Computed values

Crystal; Space group; System; Method; Remark; ΔH_f [eV atom⁻¹]
TiVO3; R3c; -; r2SCAN meta-GGA; -; -3.0
Pt2Cu3Au3; Pm; Pm order with 33% unlike pairs; DFT-LDA; doubtful: it includes the strain energy of another functional's geometry; 0.0
CsAuTe; Cmcm; -; HSE06 hybrid DFT; -; -0.8
Ta3GaC2; P63/mmc; -; WC; doubtful: it includes the strain energy of another functional's geometry; -0.6
CaTiCl6; R-3m; -; DFT (PBEsol); -; -1.9
Zr3Pt4As4; I-42m; -; r2SCAN+D3(BJ); -; -0.9
Zr2Ag2In3Sn; Fmmm; -; DFT-LDA; doubtful: it includes the strain energy of another functional's geometry; -0.3
BaSrCa2Zn2N4; Amm2; -; PBEsol+D3(BJ); doubtful: it includes the strain energy of another functional's geometry; -0.7
LaAg4Al3; R-3m; -; SCAN; doubtful: it includes the strain energy of another functional's geometry; -0.3
YLuSn; P4/nmm; -; r2SCAN meta-GGA; -; -0.7
Be4FePb; F-43m; -; LAK; -; 0.6
VRuNiPt; Pmmm; -; RPA@PBEsol; doubtful: it includes the strain energy of another functional's geometry; -0.3
ordered Nb0.75Ta0.25Ru; P4/mmm; -; DFT-LDA; doubtful: it includes the strain energy of another functional's geometry; -0.2
Ag2ScAlSTe3; P1; -; r2SCAN meta-GGA; -; -0.7
CrRu2MoN4; P-3m1; -; SevenNet-0 (machine-learned potential); -; 0.2
CdZn2O3; P3m1; -; AM05; doubtful: it includes the strain energy of another functional's geometry; -1.2